Simulation summary

Calculations on the Rh(i) defect in diamond cubic Si (charge 0, spin 1/2, about C2v symmetry, nucleus: Si with 4 Si at 2.36 Å, 6.05 Å from the atom with the most spin, mean of 4 alike) with r²SCAN on HSE06 geometries (remark: sensitive to the k-mesh; the isotropic part lacks core polarization) yield a Si-29 contact hyperfine constant of -3.48 MHz and an A_dip(²⁹Si) (A∥ = A_iso + 2A_dip) of -0.91 MHz.

Calculations on the Hf(Si) defect in β-Si3N4 (space group P63/m) (charge -1, spin 1/2, about Cs symmetry, nucleus: Si with 4 N at 1.72 to 1.74 Å, 4.6 Å from the atom with the most spin) with r²SCAN on HSE06 geometries (remark: the isotropic part lacks core polarization) yield a Si-29 contact hyperfine constant of -72.9 MHz and an A_dip(²⁹Si) (A∥ = A_iso + 2A_dip) of -4.00 MHz.

With DD-PBE0 on HSE06 geometries, we obtain for C on O's site next to C on O's site in α-quartz SiO2 (space group P3221) (charge -1, spin 1/2, about C1 symmetry, nucleus: Si with 3 O at 1.63 to 1.66 Å and 1 C at 1.81 Å, 1.81 Å from the atom with the most spin) (remark: the isotropic part lacks core polarization) a Si-29 contact hyperfine constant of 19.6 MHz and an A_dip(²⁹Si) (A∥ = A_iso + 2A_dip) of -4.57 MHz.

With HSE06 hybrid DFT, we obtain for the C(i) defect in zinc-blende SiC (3C polytype, charge +1, spin 1/2, about D2 symmetry, nucleus: Si with 4 C at 1.83 to 1.87 Å, 1.83 Å from the atom with the most spin, mean of 4 alike) (remark: the isotropic part lacks core polarization) a Si-29 contact hyperfine constant of -48.8 MHz and an A_dip(²⁹Si) (A∥ = A_iso + 2A_dip) of -4.90 MHz.

With r²SCAN on HSE06 geometries, we obtain for the N(Si) defect in zinc-blende Si0.5Ge0.5 (an ordered alloy, charge 0, spin 1/2, about Td symmetry, nucleus: Si with 4 Ge at 2.39 to 2.44 Å, 2.44 Å from the atom with the most spin, mean of 12 alike) (remark: rough, as it's sensitive to the k-mesh; the isotropic part lacks core polarization) a Si-29 contact hyperfine constant of -5.27 MHz and an A_dip(²⁹Si) (A∥ = A_iso + 2A_dip) of -0.96 MHz.